Q: What does r2SCAN give for ZrB2 [P6/mmm] (AlB2-type structure, in shear on (0001) along [1-100], other stresses relaxed)?
A: The length of the most stretched Zr–B bond at 0% shear strain is 2.549 Å, the length of the most stretched Zr–B bond at 1.4% shear strain is 2.567 Å, the length of the most stretched Zr–B bond at 3.5% shear strain is 2.596 Å, the length of the most stretched Zr–B bond at 7% shear strain is 2.648 Å, the length of the most stretched Zr–B bond at 10.5% shear strain is 2.704 Å and the length of the most stretched Zr–B bond at 14% shear strain is 2.763 Å.